Relaxed structures from a DFT study of these cases:
- interstitial Cl in NbB2 (P6/mmm)
- a neutral B vacancy in NbB2 (P6/mmm)
- Cl trapped at a vacancy of B in NbB2 (P6/mmm)
- a neutral Nb vacancy in NbB2 (P6/mmm)
- Cl trapped at a vacancy of Nb in NbB2 (P6/mmm)
- Cl migration by the interstitial mechanism in NbB2 (P6/mmm)

They can include metastable forms, forms that only their symmetry keeps from distorting, and reference structures, such as a clean host or a free molecule. Many lattices were held, and may come from another functional. Learned potentials proposed many of the starting structures, and made any amorphous part.

A perfect crystal (NbB2), loosely relaxed in PBEsol with the lattice free:
{"group": "P6/mmm", "cell": {"a": 3.096, "c": 3.286}, "sites": [["B", "2d", "1/3", "2/3", 0.5], ["Nb", "1a", 0, 0, 0]]}

A perfect crystal (NbB2), loosely relaxed in RPBE with the lattice free:
{"group": "P6/mmm", "cell": {"a": 3.122, "c": 3.34}, "sites": [["B", "2d", "1/3", "2/3", 0.5], ["Nb", "1a", 0, 0, 0]]}

A perfect crystal (NbB2), loosely relaxed in r2SCAN+rVV10 with the lattice free:
{"group": "P6/mmm", "cell": {"a": 3.099, "c": 3.318}, "sites": [["B", "2d", "1/3", "2/3", 0.5], ["Nb", "1a", 0, 0, 0]]}

A perfect crystal (NbB2), loosely relaxed in r2SCAN with the lattice free:
{"group": "P6/mmm", "cell": {"a": 3.114, "c": 3.338}, "sites": [["B", "2d", "1/3", "2/3", 0.5], ["Nb", "1a", 0, 0, 0]]}

A supercell (128 B, 1 Cl and 64 Nb atoms), relaxed in r2SCAN:
193
Lattice="6.2285 -10.788 0 -6.2285 -10.788 0 0 0 -13.3528" pbc="T T T"
Nb -1.533 -18.892 -13.342
Nb -3.113 -16.182 -13.346
Nb -4.672 -13.459 -13.344
Nb -1.581 -8.103 -13.342
Nb -0.002 -5.393 -13.346
Cl -4.673 -9.884 -12.848
B 0.022 -18.006 -11.665
B -1.548 -17.087 -11.675
B 1.557 -17.091 -11.666
B -1.549 -15.28 -11.678
B 1.557 -15.282 -11.681
B -3.114 -14.377 -11.674
B -0.001 -14.386 -11.687
B 3.114 -14.386 -11.687
B -3.123 -12.556 -11.662
B 0 -12.584 -11.679
B 3.113 -12.584 -11.679
B -1.562 -11.683 -11.668
B 1.557 -11.684 -11.692
B 4.675 -11.683 -11.668
B -1.589 -9.895 -11.666
B 1.557 -9.897 -11.681
B 4.703 -9.895 -11.667
B -0.008 -8.994 -11.674
B 3.122 -8.994 -11.674
B -3.137 -7.217 -11.665
B -0.009 -7.197 -11.679
B 3.123 -7.197 -11.679
B -1.567 -6.299 -11.675
B 1.557 -6.296 -11.684
B -1.566 -4.492 -11.678
B 1.557 -4.483 -11.679
B -0.001 -3.59 -11.674
B 0.008 -1.768 -11.662
B -0.071 -19.736 -11.382
B -4.672 -11.777 -11.394
B -3.044 -8.949 -11.384
B -4.672 -9.879 -11.117
Nb 0.002 -16.175 -10.002
Nb 3.111 -16.175 -10.002
Nb -1.552 -13.484 -10.004
Nb 1.557 -13.484 -10.01
Nb 4.665 -13.484 -10.004
Nb 0.002 -10.793 -10.002
Nb 3.112 -10.793 -10.002
Nb 1.557 -8.086 -10.006
Nb 0.003 -5.395 -10.015
Nb 3.11 -5.395 -10.015
Nb -3.066 -10.818 -9.852
Nb 6.179 -10.818 -9.852
Nb -1.526 -8.068 -9.937
Nb 4.639 -8.067 -9.937
Nb 1.556 -2.733 -9.935
Nb 1.557 -18.818 -9.844
B -0.017 -19.768 -8.287
B -0.018 -17.956 -8.311
B -1.569 -17.067 -8.331
B 1.557 -17.048 -8.298
B -1.56 -15.282 -8.34
B 1.557 -15.27 -8.343
B -3.109 -14.401 -8.332
B 0.001 -14.384 -8.341
B 3.112 -14.384 -8.341
B -3.105 -12.612 -8.31
B 0.008 -12.591 -8.344
B 3.106 -12.591 -8.344
B -4.672 -11.705 -8.291
B -1.532 -11.704 -8.301
B 1.557 -11.689 -8.341
B 4.645 -11.704 -8.301
B -4.672 -9.888 -8.268
B -1.532 -9.884 -8.312
B 1.557 -9.888 -8.342
B 4.645 -9.884 -8.311
B -3.098 -8.98 -8.287
B 0.015 -8.988 -8.332
B 3.098 -8.988 -8.332
B -3.097 -7.168 -8.311
B 0.015 -7.18 -8.319
B 3.098 -7.18 -8.318
B -1.546 -6.279 -8.331
B 1.557 -6.292 -8.338
B -1.556 -4.494 -8.34
B 1.557 -4.512 -8.316
B -0.007 -3.613 -8.332
B -0.011 -1.824 -8.31
Nb 1.557 -18.868 -6.676
Nb -0.003 -16.172 -6.668
Nb 3.117 -16.173 -6.668
Nb -1.555 -13.492 -6.668
Nb 1.556 -13.481 -6.677
Nb -3.107 -10.79 -6.675
Nb 0.005 -10.79 -6.674
Nb 3.108 -10.79 -6.674
Nb 6.22 -10.79 -6.675
Nb -1.549 -8.083 -6.667
Nb 1.556 -8.082 -6.671
Nb 4.662 -8.083 -6.666
Nb 0.006 -5.397 -6.669
Nb 3.108 -5.397 -6.669
Nb -1.561 -2.704 -6.667
Nb 1.557 -2.709 -6.665
B -0.004 -19.776 -5.023
B -0.002 -17.976 -5.026
B -1.564 -17.081 -5.017
B 1.557 -17.077 -5.036
B -1.566 -15.286 -5.024
B 1.556 -15.279 -5.027
B -3.117 -14.39 -5.017
B -0.002 -14.384 -5.03
B 3.115 -14.384 -5.03
B -3.114 -12.587 -5.028
B 0.002 -12.585 -5.028
B 3.111 -12.585 -5.028
B -4.672 -11.688 -5.023
B -1.555 -11.688 -5.035
B 1.556 -11.684 -5.033
B 4.668 -11.688 -5.035
B -4.672 -9.887 -5.03
B -1.553 -9.887 -5.027
B 1.556 -9.877 -5.027
B 4.667 -9.887 -5.027
B -3.112 -8.988 -5.023
B 0.004 -8.986 -5.017
B 3.109 -8.986 -5.017
B -3.113 -7.188 -5.026
B 0.005 -7.189 -5.012
B 3.108 -7.189 -5.012
B -1.552 -6.293 -5.017
B 1.557 -6.294 -5.006
B -1.549 -4.498 -5.024
B 1.557 -4.501 -5.01
B 0.002 -3.602 -5.017
B -0.001 -1.799 -5.028
Nb 1.557 -18.858 -3.392
Nb -0.008 -16.164 -3.39
Nb 3.121 -16.164 -3.39
Nb -1.55 -13.5 -3.392
Nb 1.556 -13.484 -3.389
Nb -3.101 -10.797 -3.39
Nb 0.016 -10.788 -3.392
Nb 3.096 -10.788 -3.392
Nb 6.214 -10.797 -3.39
Nb -1.541 -8.078 -3.37
Nb 1.557 -8.082 -3.352
Nb 4.654 -8.078 -3.369
Nb 0.008 -5.399 -3.355
Nb 3.105 -5.398 -3.355
Nb -1.565 -2.713 -3.393
Nb 1.556 -2.719 -3.371
B -0.02 -17.943 -1.752
B 1.557 -16.997 -1.823
B -1.49 -11.729 -1.818
B 4.602 -11.729 -1.819
B -4.672 -9.884 -1.847
B -3.095 -7.155 -1.752
B -0.01 -19.771 -1.703
B -1.564 -17.074 -1.69
B -1.555 -15.28 -1.69
B 1.557 -15.247 -1.719
B -3.112 -14.395 -1.691
B 0 -14.383 -1.702
B 3.112 -14.383 -1.702
B -3.095 -12.62 -1.748
B 0.027 -12.602 -1.722
B 3.086 -12.603 -1.722
B -4.671 -11.699 -1.702
B 1.556 -11.691 -1.701
B -1.52 -9.889 -1.746
B 1.556 -9.893 -1.691
B 4.633 -9.889 -1.747
B -3.105 -8.982 -1.704
B 0.008 -8.988 -1.69
B 3.105 -8.988 -1.69
B 0 -7.191 -1.669
B 3.113 -7.191 -1.669
B -1.551 -6.286 -1.69
B 1.557 -6.292 -1.664
B -1.56 -4.492 -1.69
B 1.557 -4.495 -1.666
B -0.004 -3.607 -1.691
B -0.021 -1.832 -1.748
Nb 1.557 -18.527 -0.223
Nb -2.813 -10.969 -0.212
Nb 5.926 -10.969 -0.213
Nb -0.003 -16.17 -0.017
Nb 3.116 -16.17 -0.017
Nb -1.548 -13.496 -0.014
Nb 1.556 -13.484 -0.016
Nb 4.661 -13.497 -0.014
Nb 0.013 -10.792 -0.024
Nb 3.101 -10.792 -0.024
Nb 1.557 -8.091 0

A supercell (128 B, 1 Cl and 64 Nb atoms), relaxed in r2SCAN:
193
Lattice="6.2285 -10.788 0 -6.2285 -10.788 0 0 0 -13.3528" pbc="T T T"
Nb 4.675 -13.476 -13.333
Nb -3.118 -5.403 -13.333
B -0.459 -19.511 -11.93
B -4.211 -10.156 -11.928
B -0.105 -17.883 -11.764
B -4.566 -11.784 -11.764
B 4.535 -9.841 -11.768
B -2.978 -9.038 -11.768
B 1.525 -17.146 -11.676
B -1.607 -17.035 -11.711
B -1.564 -15.269 -11.696
B 1.555 -15.3 -11.685
B -3.107 -14.398 -11.696
B 0.003 -14.392 -11.69
B 3.121 -14.387 -11.68
B -3.064 -12.631 -11.71
B 0.012 -12.591 -11.694
B 3.129 -12.574 -11.687
B -1.538 -11.697 -11.712
B 1.565 -11.684 -11.69
B 4.709 -11.624 -11.675
B -1.491 -9.911 -11.712
B 1.542 -9.89 -11.697
B 0.016 -8.989 -11.697
B 3.049 -8.968 -11.712
B -3.152 -7.255 -11.675
B -0.007 -7.194 -11.69
B 3.095 -7.182 -11.712
B -1.572 -6.305 -11.687
B 1.545 -6.288 -11.694
B -1.564 -4.492 -11.68
B 1.554 -4.486 -11.69
B 0.003 -3.579 -11.685
B 0.032 -1.733 -11.677
Cl -5.45 -9.439 -11.039
Nb -0.019 -16.158 -10.008
Nb 3.11 -16.182 -10.005
Nb -4.652 -13.509 -10.008
Nb -1.551 -13.482 -10.017
Nb 1.565 -13.486 -10.014
Nb -3.076 -10.816 -9.956
Nb 0 -10.792 -10.011
Nb 3.088 -10.785 -10.011
Nb -1.531 -8.094 -10.011
Nb 1.557 -8.086 -10.011
Nb 4.634 -8.062 -9.957
Nb -0.008 -5.393 -10.015
Nb 3.108 -5.397 -10.017
Nb -1.553 -2.697 -10.005
Nb 1.69 -18.636 -9.693
Nb -0.133 -0.243 -9.693
B 0.004 -19.78 -8.325
B -0.009 -17.946 -8.293
B -1.562 -17.063 -8.328
B -1.559 -15.276 -8.337
B 1.559 -15.25 -8.315
B -3.113 -14.391 -8.337
B -0.001 -14.374 -8.334
B 3.116 -14.384 -8.322
B -3.109 -12.604 -8.328
B 0.002 -12.588 -8.339
B 3.091 -12.602 -8.314
B -4.662 -11.721 -8.293
B -1.541 -11.697 -8.328
B 1.551 -11.69 -8.336
B -4.675 -9.886 -8.325
B -1.542 -9.888 -8.331
B 1.554 -9.891 -8.336
B 4.641 -9.896 -8.295
B -3.083 -8.982 -8.295
B 0.003 -8.988 -8.336
B 3.1 -8.991 -8.331
B 0.006 -7.188 -8.336
B 3.098 -7.181 -8.328
B -1.534 -6.277 -8.314
B 1.555 -6.291 -8.339
B -1.559 -4.495 -8.322
B 1.558 -4.504 -8.334
B -0.002 -3.628 -8.315
B 1.567 -16.995 -8.229
B 4.607 -11.738 -8.231
B -3.05 -7.141 -8.23
B -0.01 -1.883 -8.229
Nb 1.562 -18.867 -6.651
Nb -1.555 -13.49 -6.66
Nb -3.101 -10.796 -6.692
Nb 0.007 -10.789 -6.668
Nb 1.551 -8.09 -6.669
Nb 4.659 -8.083 -6.692
Nb 3.112 -5.389 -6.66
Nb -0.004 -0.011 -6.65
Nb -0.002 -16.166 -6.639
Nb 1.551 -13.479 -6.64
Nb 3.103 -10.791 -6.642
Nb -1.546 -8.088 -6.642
Nb -3.1 -5.37 -6.61
Nb 0.006 -5.399 -6.64
Nb -1.571 -2.72 -6.61
Nb 1.559 -2.712 -6.639
B 0.001 -19.777 -5.004
B 0 -17.985 -5.007
B -1.559 -17.085 -5.01
B 1.556 -17.086 -4.989
B -1.56 -15.282 -5.009
B 1.557 -15.281 -4.999
B -3.112 -14.384 -5.009
B 0.001 -14.381 -5.006
B 3.112 -14.382 -4.984
B -3.112 -12.582 -5.01
B 0.001 -12.585 -5.012
B 3.113 -12.584 -4.998
B -4.671 -11.682 -5.007
B -1.556 -11.686 -5.015
B 1.556 -11.685 -5.007
B 4.675 -11.683 -4.991
B -4.672 -9.889 -5.004
B -1.558 -9.894 -5.012
B 1.555 -9.886 -5.009
B 4.674 -9.886 -5.006
B -3.117 -8.992 -5.006
B 0.003 -8.992 -5.009
B 3.115 -8.985 -5.012
B -3.118 -7.196 -4.991
B 0.002 -7.193 -5.007
B 3.114 -7.192 -5.016
B -1.556 -6.294 -4.998
B 1.556 -6.294 -5.012
B -1.555 -4.496 -4.984
B 1.556 -4.497 -5.006
B 0.001 -3.597 -4.999
B 0.001 -1.792 -4.989
Nb 0.001 -16.17 -3.357
Nb -1.547 -13.491 -3.367
Nb 1.56 -13.485 -3.358
Nb -3.107 -10.793 -3.359
Nb 0.01 -10.792 -3.361
Nb 3.107 -10.792 -3.355
Nb -1.55 -8.086 -3.355
Nb 1.547 -8.087 -3.361
Nb 4.664 -8.085 -3.359
Nb -0.003 -5.393 -3.358
Nb 3.104 -5.387 -3.367
Nb 1.556 -2.708 -3.357
Nb 3.113 -16.179 -3.347
Nb -4.669 -8.087 -3.332
Nb -1.556 -2.699 -3.347
Nb -0.002 -0.004 -3.332
B -0.012 -19.77 -1.719
B -0.009 -17.962 -1.707
B 1.559 -17.069 -1.688
B -1.574 -17.047 -1.726
B -1.556 -15.275 -1.696
B 1.562 -15.279 -1.676
B -3.115 -14.392 -1.696
B 0.011 -14.383 -1.696
B 3.117 -14.386 -1.665
B -3.097 -12.619 -1.726
B 0.02 -12.597 -1.694
B 3.115 -12.592 -1.676
B -4.662 -11.704 -1.707
B -1.513 -11.713 -1.742
B 1.563 -11.696 -1.697
B 4.661 -11.695 -1.69
B -4.66 -9.896 -1.718
B -1.523 -9.887 -1.725
B 1.553 -9.893 -1.696
B 4.654 -9.889 -1.704
B -3.097 -8.989 -1.704
B 0.004 -8.985 -1.696
B 3.08 -8.991 -1.725
B -3.104 -7.183 -1.69
B -0.006 -7.182 -1.696
B 3.07 -7.165 -1.743
B -1.557 -6.287 -1.676
B 1.537 -6.281 -1.694
B -1.56 -4.492 -1.665
B 1.546 -4.495 -1.696
B -0.005 -3.6 -1.676
B -0.002 -1.81 -1.688
Nb 1.571 -18.85 -0.156
Nb -3.004 -10.857 -0.229
Nb 4.56 -8.021 -0.229
Nb -0.015 -0.028 -0.156
Nb -0.008 -16.168 -0.029
Nb -1.535 -13.498 -0.032
Nb 1.563 -13.487 -0.004
Nb 0.021 -10.797 -0.041
Nb 3.096 -10.791 -0.023
Nb -1.539 -8.088 -0.023
Nb 1.536 -8.081 -0.041
Nb -0.006 -5.392 -0.004
Nb 3.092 -5.38 -0.032
Nb 1.565 -2.71 -0.029

A supercell (127 B and 64 Nb atoms), relaxed in r2SCAN:
191
Lattice="6.2285 -10.788 0 -6.2285 -10.788 0 0 0 -13.3528" pbc="T T T"
Nb -1.557 -8.091 -13.35
Nb 1.556 -8.091 -13.349
B 0 -19.791 -11.706
B 0 -17.982 -11.69
B -1.556 -17.081 -11.687
B 1.555 -17.081 -11.688
B -1.56 -15.281 -11.688
B 1.559 -15.281 -11.688
B -3.126 -14.377 -11.706
B -0.001 -14.384 -11.687
B 3.125 -14.377 -11.706
B -3.117 -12.582 -11.692
B 0 -12.586 -11.684
B 3.116 -12.582 -11.692
B -4.673 -11.687 -11.701
B -1.558 -11.686 -11.685
B 1.557 -11.686 -11.685
B 4.673 -11.687 -11.701
B -4.671 -9.892 -11.694
B -1.555 -9.888 -11.682
B 1.554 -9.888 -11.682
B 4.67 -9.892 -11.694
B -3.115 -8.99 -11.687
B -0.001 -8.99 -11.683
B 3.114 -8.99 -11.687
B -3.115 -7.191 -11.686
B 0 -7.194 -11.682
B 3.114 -7.191 -11.686
B -1.558 -6.293 -11.687
B 1.557 -6.293 -11.687
B -1.554 -4.494 -11.693
B 1.553 -4.494 -11.693
B 0 -3.594 -11.702
B 0 -1.799 -11.729
Nb -0.001 -16.182 -10.007
Nb -1.56 -13.484 -10.02
Nb 1.559 -13.484 -10.02
Nb -3.116 -10.787 -10.021
Nb -0.001 -10.788 -10.013
Nb 3.115 -10.787 -10.022
Nb -4.671 -8.093 -10.02
Nb -1.559 -8.09 -10.015
Nb 1.558 -8.09 -10.015
Nb 4.67 -8.093 -10.02
Nb -3.114 -5.392 -10.02
Nb 0 -5.394 -10.021
Nb 3.113 -5.392 -10.02
Nb -1.554 -2.696 -10.017
Nb 1.553 -2.695 -10.017
Nb 0 0 -10.018
B 0 -19.781 -8.346
B -0.001 -17.983 -8.346
B -1.558 -17.083 -8.346
B 1.558 -17.083 -8.346
B -1.559 -15.28 -8.346
B 1.558 -15.28 -8.346
B -3.117 -14.382 -8.346
B 0 -14.385 -8.346
B 3.116 -14.382 -8.346
B -3.117 -12.584 -8.346
B 0 -12.586 -8.346
B 3.116 -12.584 -8.346
B -4.673 -11.687 -8.346
B -1.56 -11.688 -8.346
B 1.559 -11.688 -8.346
B 4.672 -11.687 -8.346
B -4.672 -9.89 -8.346
B -1.558 -9.888 -8.346
B 1.557 -9.888 -8.346
B 4.671 -9.89 -8.346
B -3.117 -8.991 -8.346
B 0 -8.989 -8.346
B 3.116 -8.991 -8.346
B -3.116 -7.19 -8.346
B 0 -7.19 -8.346
B 3.115 -7.19 -8.346
B -1.557 -6.291 -8.346
B 1.556 -6.291 -8.346
B -1.556 -4.494 -8.346
B 1.556 -4.494 -8.346
B -0.001 -3.595 -8.346
B 0 -1.797 -8.346
Nb 0 -16.182 -6.685
Nb -1.56 -13.484 -6.671
Nb 1.559 -13.484 -6.671
Nb -3.116 -10.787 -6.669
Nb 0 -10.788 -6.678
Nb 3.115 -10.787 -6.669
Nb -4.671 -8.093 -6.67
Nb -1.559 -8.09 -6.676
Nb 1.558 -8.09 -6.676
Nb 4.67 -8.093 -6.67
Nb -3.114 -5.392 -6.671
Nb 0 -5.393 -6.67
Nb 3.113 -5.392 -6.671
Nb -1.554 -2.695 -6.674
Nb 1.553 -2.695 -6.674
Nb 0 0 -6.672
B 0 -19.791 -4.985
B -0.001 -17.982 -5.001
B -1.556 -17.081 -5.003
B 1.555 -17.081 -5.003
B -1.56 -15.281 -5.003
B 1.559 -15.281 -5.003
B -3.126 -14.377 -4.985
B 0 -14.384 -5.004
B 3.125 -14.377 -4.985
B -3.117 -12.582 -4.999
B 0 -12.587 -5.006
B 3.116 -12.582 -4.999
B -4.674 -11.688 -4.989
B -1.558 -11.686 -5.006
B 1.557 -11.686 -5.006
B 4.673 -11.688 -4.989
B -4.671 -9.892 -4.997
B -1.555 -9.888 -5.009
B 1.554 -9.888 -5.009
B 4.67 -9.892 -4.997
B -3.115 -8.99 -5.004
B 0 -8.99 -5.008
B 3.114 -8.99 -5.004
B -3.115 -7.191 -5.005
B 0 -7.194 -5.009
B 3.114 -7.191 -5.005
B -1.558 -6.293 -5.004
B 1.557 -6.293 -5.004
B -1.554 -4.494 -4.998
B 1.553 -4.494 -4.998
B -0.001 -3.594 -4.989
B 0 -1.799 -4.962
Nb -0.001 -16.181 -3.334
Nb -1.553 -13.482 -3.334
Nb 1.552 -13.482 -3.334
Nb -3.11 -10.785 -3.335
Nb 0 -10.788 -3.339
Nb 3.109 -10.785 -3.335
Nb -4.667 -8.089 -3.331
Nb -1.557 -8.091 -3.341
Nb 1.556 -8.091 -3.342
Nb 4.666 -8.089 -3.331
Nb -3.115 -5.398 -3.333
Nb -0.001 -5.399 -3.336
Nb 3.114 -5.398 -3.333
Nb -1.552 -2.694 -3.314
Nb 1.551 -2.694 -3.314
Nb 0 -0.01 -3.312
B 0 -19.784 -1.669
B 0 -17.983 -1.669
B -1.558 -17.08 -1.669
B 1.557 -17.08 -1.669
B -1.56 -15.281 -1.669
B 1.559 -15.281 -1.669
B -3.12 -14.38 -1.669
B -0.001 -14.382 -1.669
B 3.119 -14.38 -1.669
B -3.119 -12.581 -1.669
B -0.001 -12.585 -1.669
B 3.118 -12.581 -1.669
B -4.653 -11.676 -1.669
B -1.552 -11.686 -1.669
B 1.552 -11.686 -1.669
B 4.652 -11.677 -1.669
B -4.669 -9.897 -1.669
B -1.557 -9.889 -1.669
B 1.557 -9.889 -1.669
B 4.668 -9.897 -1.669
B -3.112 -8.986 -1.669
B 0 -8.991 -1.669
B 3.112 -8.986 -1.669
B -3.113 -7.193 -1.669
B -0.001 -7.193 -1.669
B 3.112 -7.193 -1.669
B -1.56 -6.298 -1.669
B 1.559 -6.298 -1.669
B -1.55 -4.493 -1.669
B 1.549 -4.493 -1.669
B 0 -3.615 -1.669
Nb 0 -16.181 -0.005
Nb -1.553 -13.482 -0.004
Nb 1.552 -13.482 -0.004
Nb -3.11 -10.785 -0.004
Nb 0 -10.788 0.001
Nb 3.109 -10.785 -0.004
Nb -4.667 -8.089 -0.008
Nb 4.666 -8.089 -0.008
Nb -3.115 -5.399 -0.006
Nb 0 -5.399 -0.003
Nb 3.115 -5.398 -0.006
Nb -1.552 -2.694 -0.025
Nb 1.551 -2.694 -0.024
Nb 0 -0.009 -0.026

A supercell (127 B, 1 Cl and 64 Nb atoms), relaxed in r2SCAN:
192
Lattice="6.2285 -10.788 0 -6.2285 -10.788 0 0 0 -13.3528" pbc="T T T"
Nb 0 -21.505 -13.337
Nb -3.103 -16.194 -13.342
Nb 3.103 -16.194 -13.343
Nb -3.094 -10.752 -13.34
Nb 0 -10.785 -13.33
Nb 3.093 -10.752 -13.34
Nb -1.555 -8.09 -13.338
Nb 1.554 -8.09 -13.338
Nb -4.558 -13.465 -13.166
Nb 4.557 -13.466 -13.165
Nb 0 -5.45 -13.198
B 0 -19.774 -11.697
B 0 -17.974 -11.683
B -1.551 -17.078 -11.676
B 1.55 -17.078 -11.676
B -1.548 -15.281 -11.674
B 1.548 -15.281 -11.674
B 0 -14.379 -11.682
B -3.092 -12.573 -11.652
B 0 -12.59 -11.679
B 3.091 -12.573 -11.652
B -4.666 -11.662 -11.669
B -1.548 -11.685 -11.67
B 1.547 -11.685 -11.67
B 4.665 -11.662 -11.669
B -4.665 -9.877 -11.674
B -1.553 -9.886 -11.666
B 1.552 -9.886 -11.666
B 4.664 -9.877 -11.674
B -3.112 -8.984 -11.67
B 0 -8.997 -11.666
B 3.111 -8.984 -11.67
B -3.118 -7.193 -11.669
B 3.118 -7.193 -11.669
B -1.571 -4.504 -11.653
B 1.57 -4.504 -11.653
B 0 -3.594 -11.678
B 0 -1.78 -11.706
B -3.088 -14.386 -11.649
B 3.087 -14.387 -11.648
B 0 -7.223 -11.638
B -1.572 -6.31 -11.649
B 1.571 -6.31 -11.649
Nb 0 -21.567 -10.011
Nb -1.552 -18.874 -10.003
Nb 1.551 -18.874 -10.003
Nb -3.108 -16.184 -9.994
Nb 0 -16.18 -9.991
Nb 3.107 -16.184 -9.994
Nb -1.553 -13.482 -9.991
Nb 1.552 -13.482 -9.991
Nb -3.112 -10.781 -10.005
Nb -0.001 -10.787 -9.999
Nb 3.112 -10.781 -10.005
Nb -1.559 -8.103 -9.993
Nb 1.558 -8.103 -9.993
Nb 0 -5.402 -10.026
Nb -1.557 -2.695 -10.027
Nb 1.556 -2.695 -10.027
B 0 -19.778 -8.345
B 0 -17.981 -8.345
B -1.557 -17.082 -8.345
B 1.556 -17.082 -8.345
B -1.557 -15.283 -8.345
B 1.557 -15.283 -8.345
B -3.123 -14.378 -8.345
B 0 -14.381 -8.345
B 3.122 -14.378 -8.345
B -3.122 -12.586 -8.345
B 0 -12.584 -8.345
B 3.122 -12.586 -8.345
B -4.675 -11.691 -8.345
B -1.558 -11.684 -8.345
B 1.557 -11.684 -8.345
B 4.674 -11.691 -8.345
B -4.674 -9.89 -8.345
B -1.557 -9.891 -8.345
B 1.556 -9.89 -8.345
B 4.673 -9.89 -8.345
B -3.118 -8.99 -8.345
B 0 -8.992 -8.345
B 3.118 -8.99 -8.345
B -3.117 -7.192 -8.345
B 0 -7.187 -8.345
B 3.116 -7.192 -8.345
B -1.554 -6.289 -8.345
B 1.553 -6.289 -8.345
B -1.553 -4.488 -8.345
B 1.552 -4.488 -8.345
B 0 -3.589 -8.345
B 0 -1.8 -8.345
Nb 0 -21.567 -6.679
Nb -1.552 -18.874 -6.688
Nb 1.551 -18.874 -6.688
Nb -3.108 -16.184 -6.696
Nb 0 -16.18 -6.699
Nb 3.107 -16.184 -6.696
Nb -1.553 -13.482 -6.699
Nb 1.552 -13.482 -6.699
Nb 4.671 -13.483 -6.664
Nb -3.112 -10.78 -6.686
Nb 0 -10.786 -6.692
Nb 3.112 -10.78 -6.686
Nb -1.559 -8.103 -6.697
Nb 1.558 -8.103 -6.697
Nb 0 -5.402 -6.665
Nb 1.556 -2.695 -6.664
B 0 -7.223 -5.053
B 0 -19.774 -4.994
B 0 -17.974 -5.008
B -1.551 -17.078 -5.015
B 1.55 -17.078 -5.015
B -1.548 -15.281 -5.017
B 1.548 -15.281 -5.017
B -3.088 -14.386 -5.042
B 0 -14.379 -5.008
B 3.087 -14.386 -5.043
B -3.092 -12.573 -5.039
B 0 -12.589 -5.011
B 3.091 -12.573 -5.039
B -4.666 -11.662 -5.021
B -1.548 -11.685 -5.021
B 1.547 -11.685 -5.021
B 4.665 -11.662 -5.021
B -4.665 -9.877 -5.017
B -1.553 -9.886 -5.025
B 1.552 -9.886 -5.025
B 4.664 -9.877 -5.017
B -3.112 -8.984 -5.02
B 0 -8.997 -5.024
B 3.111 -8.984 -5.02
B -3.118 -7.193 -5.022
B 3.118 -7.193 -5.022
B -1.572 -6.31 -5.042
B 1.571 -6.31 -5.042
B -1.571 -4.504 -5.037
B 1.57 -4.504 -5.037
B 0 -3.594 -5.013
B 0 -1.779 -4.985
Nb -4.558 -13.465 -3.525
Nb 4.557 -13.466 -3.525
Nb 0 -5.45 -3.492
Nb 0 -21.505 -3.353
Nb -3.094 -10.752 -3.35
Nb 0 -10.785 -3.361
Nb 3.093 -10.752 -3.35
Nb -1.555 -8.09 -3.353
Nb 1.554 -8.09 -3.353
Nb -1.563 -18.863 -3.338
Nb 1.562 -18.863 -3.338
Nb -3.104 -16.194 -3.348
Nb 0 -16.17 -3.336
Nb 3.103 -16.194 -3.348
Nb -1.562 -13.48 -3.319
Nb 1.561 -13.48 -3.319
B 0 -19.751 -1.669
B 0 -17.962 -1.669
B -1.562 -17.069 -1.669
B 1.561 -17.069 -1.669
B -1.573 -15.272 -1.669
B 1.572 -15.272 -1.669
B -3.171 -14.382 -1.669
B 0 -14.373 -1.669
B 3.17 -14.382 -1.668
B -3.153 -12.576 -1.669
B 0 -12.582 -1.669
B 3.153 -12.577 -1.669
B -1.553 -11.684 -1.669
B 1.552 -11.684 -1.669
B -4.521 -11.521 -1.669
B 4.52 -11.521 -1.669
B -1.557 -9.883 -1.669
B 1.556 -9.883 -1.669
B -4.657 -9.834 -1.669
B 4.656 -9.833 -1.669
B -3.098 -8.966 -1.669
B 0 -8.995 -1.669
B 3.097 -8.966 -1.669
B -3.118 -7.198 -1.669
B 0 -7.201 -1.669
B 3.118 -7.198 -1.669
B -1.568 -6.354 -1.669
B 1.567 -6.353 -1.669
B -1.582 -4.622 -1.669
B 1.581 -4.622 -1.669
B 0 -4.167 -1.668
Cl -0.002 -2.42 -1.671
Nb -1.563 -18.863 0.001
Nb 1.562 -18.863 0.001
Nb 0 -16.17 -0.002
Nb -1.562 -13.48 -0.019
Nb 1.561 -13.48 -0.018
